DFT results

We ran r²SCAN on a neutral K interstitial in K2NaMnCl6 (I4/m) (30-atom cell) and found that its max. displacement of host atoms is 1.391 angstrom.

When PdNi4Cu4 (I4/mmm, no. 139) is calculated with EAM (force field), the average volume per atom is 11.8 Å³/atom.

We ran PET-MAD-S 1.6 (machine-learned potential) on Ca3MgCuSe5 (Imm2, no. 44) and found that its average volume per atom is 23.4 Å³/atom.

We ran HSE on Bi2SbGaTe6 (Pm, no. 6) (remark: doubtful: it includes the strain energy of another functional's geometry) and found that its heat of formation is -0.20 eV per atom.

When the (110) surface of Ga2SiS (I-42d) (11.7 Å film) is calculated with BEEF-vdW, the electron affinity χ is 4.27 eV.

When YScSi3Ge3 (C2/m, no. 12) is calculated with r²SCAN, the average volume per atom is 18.8 Å³/atom.

When a F-on-O substitution (site 2 of 2) in a sheet of molybdenum(VI) dichloride dioxide (MoO2Cl2) (1 in 8) is calculated with r2SCAN+rVV10, the electron affinity χ is 5.83 eV.

We ran GGA-PBEsol on Co8CuIrAl10 (P2/m, no. 10) and found that its average volume per atom is 11.7 Å³/atom.